First-principles data

compound, functional, remark, result
S diffusion in bulk fcc Cu, PBEsol, the same calculation in r2SCAN missed its lab check, energy of the substitutional S above the most stable state of S there 0.00 eV; energy of the pair of substitutional S and a vacancy on Cu sites above the most stable state of S there 0.87 eV
S diffusion along the Σ5 (310)[001] symmetric tilt grain boundary in fcc Ag, r2SCAN, this method missed its lab check, energy of the substitutional S above the most stable state of S there 0.00 eV; energy of the pair of substitutional S and a vacancy on Ag sites above the most stable state of S there 0.40 eV; energy of the S interstitial or interstitialcy above the most stable state of S there 0.15 eV